Simulation summary

- MnORuZr₄ [F4̄3m]: DFT (r2SCAN) shear modulus 73 GPa, Young's modulus 185 GPa
- P₂PtTi₃ [Pmma]: r2SCAN+rVV10 mean atomic volume 16 A^3/atom
- wadsleyite (magnesium orthosilicate): hybrid DFT (HSE06) calculated VBM–CBM gap 6.6 eV; vs experiment: Mg2SiO4 (forsterite, Pnma): band gap 8.7 eV (300 K, normal-incidence specular reflectance)
- Cu₁₇Pd₉Pt₆ [Fm3̄m]: DFT (r2SCAN) ρ 12.62 g/cm^3, cohesive energy (E_coh) 4.43 eV/atom, total density of states (TDOS) at EF 0.495 per eV per atom
- Ni2SnRuO6 [C2]: r2SCAN+U+rVV10 mean atomic volume 11 A^3/atom
- Co₂Pd₁₄S₇ [Fmm2], (100) face: DFT (r2SCAN) surface energy σ 1.1 J m-2
- AsBi₃Cr [P3]: r2SCAN+rVV10 (remark: the magnetic order is undecided) magnetization M 0.1 μ_B/atom
- IrO₃V [R3c]: r2SCAN+U formation energy per atom -1.6 eV/atom
- NiO₅V₂ [P1̄]: r2SCAN+U mean atomic volume 11 A^3/atom
- Co₂LiPd₂ScSn₂ [P4mm], (113) face: DFT (r2SCAN) surface energy σ 1.4 J m-2
- O₅SnTi₂ [C2/m]: r2SCAN+rVV10 formation energy per atom -2.9 eV/atom
- CrMoN₅Sc₂ [P2₁/c]: DFT (r2SCAN) mean atomic volume 11 A^3/atom
- Al₂CaO₁₂Ru₂Sr₃ [P4₂/nnm]: DFT (r2SCAN) net magnetization per magnetic atom after relaxation of the spin directions 0.00 μB
- Ag₂CsF₂N₂O₆Rb [P6̄m2]: derived from DFT (r2SCAN) band gap of the r2SCAN starting point for G0W0 1.96 eV
- Gd3Y5O12 [P1]: hybrid DFT (HSE06) calculated smallest direct gap 5.44 eV
- Tl2Hg3Cd5Te9 [Cm]: r2SCAN+rVV10 mean atomic volume 34 A^3/atom
- BaSbS2F [Pnma]: HSE06+D3 calculated VBM–CBM gap 0.9 eV
- MnP-type molybdenum monoarsenide: r2SCAN+rVV10 formation energy per atom -0.3 eV/atom
- Al₂Si [P3̄m1]: DFT (r2SCAN) magnetization M 0.0 μ_B/atom
- NbO₈Ta₂ [P1̄]: DFT (r2SCAN) mean atomic volume 12 A^3/atom
- Na₂S₄O₆·2H₂O [C2]: hybrid DFT (HSE06) calculated VBM–CBM gap 4.8 eV
- AlFO₂Sr [P31c]: DFT (r2SCAN) formation energy per atom -3.5 eV/atom
- BF₈Ta [C2/m]: r2SCAN+rVV10 magnetization M 0.0 μ_B/atom
- MoN₄Sc₂ [Imma]: DFT (r2SCAN) ρ 4.65 g/cm^3, energy above the lowest-energy combination of other phases 92 meV per atom, cohesive energy (E_coh) 6.04 eV/atom